DFT results

wurtzite OZn, osmium on the zinc site (Os_Zn), charge +1, spin 3/2, about Cs symmetry, nucleus: Zn with 4 O at 1.95 to 1.97 Å, 3.53 Å from the atom with the most spin, mean of 2 alike by hybrid DFT (HSE06) (remark: the ground state is unsure; the isotropic part lacks core polarization) => zinc-67 hyperfine interaction along the principal axis of weakest coupling 2.64 MHz, ⁶⁷Zn principal hyperfine coupling constant (intermediate in magnitude) 2.99 MHz, largest-magnitude principal value of the ⁶⁷Zn hyperfine tensor 3.50 MHz
α-Al2O3, carbon-zinc pair (C_Al–Zn_Al), charge +1, spin 1/2, about C1 symmetry, nucleus: Zn with 5 O at 1.93 to 2.14 Å, part of the defect, 1.94 Å from the atom with the most spin by hybrid DFT (HSE06) (remark: the isotropic part lacks core polarization) => zinc-67 hyperfine interaction along the principal axis of weakest coupling -11.7 MHz, ⁶⁷Zn principal hyperfine coupling constant (intermediate in magnitude) -19.8 MHz, largest-magnitude principal value of the ⁶⁷Zn hyperfine tensor -22.3 MHz